Simulation summary

Ti3NbGa2 in P4/mmm, no. 123
functional: r2SCAN
worst-axis resistivity scaling figure of merit ρ0 × λ: 43.2 ×10⁻¹⁶ Ω m²
spin polarization P of the electric current: -3 %